DFT results

HSE run on ScGe in Cmcm, XPS Ge 3d5/2 signal finished: Fermi-level-referenced binding energy (BE) = 28.51 eV
r²SCAN run on Pd3B in Pnma, XPS B 1s signal, reference: ZrB2, in space group 191 finished: Fermi-level-referenced binding energy (BE) = 188.55 eV, core-level shift (CLS) = 0.65 eV, initial-state term of the binding energy shift ΔEB = 1.06 eV, final-state contribution to the core-level shift = -0.42 eV
r²SCAN run on SbTe in P-3m1, Te 3d core level, reference: NiTe2, in space group 164 finished: Fermi-level-referenced binding energy (BE) = 572.89 eV, core-level shift (CLS) = 0.27 eV, initial-state term of the binding energy shift ΔEB = -0.02 eV, final-state contribution to the core-level shift = 0.29 eV
r²SCAN run on ThCr2Si2-type BaCo2As2 in I4/mmm, XPS Ba 3d signal, reference: barium, in space group 229 finished: Fermi-level-referenced binding energy (BE) = 779.96 eV, core-level shift (CLS) = -0.54 eV, initial-state term of the binding energy shift ΔEB = -0.91 eV, final-state contribution to the core-level shift = 0.37 eV
r²SCAN run on HfCuSiAs in P4/nmm, XPS As 3d signal, reference: arsenic, in space group 166 finished: Fermi-level-referenced binding energy (BE) = 40.97 eV, core-level shift (CLS) = -0.73 eV, initial-state term of the binding energy shift ΔEB = -0.74 eV, final-state contribution to the core-level shift = 0.01 eV
r²SCAN run on gamma-TiAl in P4/mmm, XPS Al 2p signal, reference: aluminium, in space group 225 finished: Fermi-level-referenced binding energy (BE) = 71.69 eV, core-level shift (CLS) = -1.01 eV, initial-state term of the binding energy shift ΔEB = -1.22 eV, final-state contribution to the core-level shift = 0.21 eV
r²SCAN run on cubic Laves phase TiCo2, XPS Ti 2p signal, reference: titanium, in space group 194 finished: Fermi-level-referenced binding energy (BE) = 454.22 eV, core-level shift (CLS) = 0.42 eV, initial-state term of the binding energy shift ΔEB = 0.47 eV, final-state contribution to the core-level shift = -0.04 eV
r²SCAN run on TaW14Mo in Cmmm, XPS W 4f signal, reference: tungsten, in space group 229 finished: Fermi-level-referenced binding energy (BE) = 31.29 eV, core-level shift (CLS) = -0.11 eV, initial-state term of the binding energy shift ΔEB = -0.11 eV, final-state contribution to the core-level shift = 0.00 eV
r²SCAN run on Pr3Sn5 in Cmcm, Sn 3d core level, reference: white tin, in space group 141 finished: Fermi-level-referenced binding energy (BE) = 484.91 eV, core-level shift (CLS) = 0.01 eV, initial-state term of the binding energy shift ΔEB = 0.00 eV, final-state contribution to the core-level shift = 0.01 eV
r²SCAN run on L12 TiAl3 in Pm-3m, Al 2p core level, reference: aluminium, in space group 225 finished: Fermi-level-referenced binding energy (BE) = 72.57 eV, core-level shift (CLS) = -0.13 eV, initial-state term of the binding energy shift ΔEB = -0.28 eV, final-state contribution to the core-level shift = 0.16 eV
HSE run on rock-salt YP in Fm-3m, Y 3d5/2 core level (remark: The crystal has few states at the Fermi level, so the lifted electron may raise that level in the supercell, and the energy with it. In r2SCAN such crystals' lines lay up to 0.8 eV above those with the electron taken out) finished: Fermi-level-referenced binding energy (BE) = 155.46 eV
r²SCAN run on WGe2 in Pnma, W 4f core level, reference: tungsten, in space group 229 finished: Fermi-level-referenced binding energy (BE) = 31.28 eV, core-level shift (CLS) = -0.12 eV, initial-state term of the binding energy shift ΔEB = -0.02 eV, final-state contribution to the core-level shift = -0.10 eV
r²SCAN run on BaIr2B2 in I4/mmm, XPS Ir 4f signal, reference: iridium, in space group 225 finished: Fermi-level-referenced binding energy (BE) = 60.81 eV, core-level shift (CLS) = 0.01 eV, initial-state term of the binding energy shift ΔEB = -0.41 eV, final-state contribution to the core-level shift = 0.42 eV
HSE run on W2B in I4/mcm, XPS W 4f7/2 signal finished: Fermi-level-referenced binding energy (BE) = 31.22 eV
r²SCAN run on TaCr2 in Fd-3m, Ta 4f core level, reference: tantalum, in space group 229 finished: Fermi-level-referenced binding energy (BE) = 22.53 eV, core-level shift (CLS) = 0.93 eV, initial-state term of the binding energy shift ΔEB = 0.76 eV, final-state contribution to the core-level shift = 0.16 eV
r²SCAN run on Hf5Ga2C3 in R-3m, XPS Hf 4f signal, reference: hafnium, in space group 194 finished: Fermi-level-referenced binding energy (BE) = 14.02 eV, core-level shift (CLS) = -0.18 eV, initial-state term of the binding energy shift ΔEB = -0.54 eV, final-state contribution to the core-level shift = 0.37 eV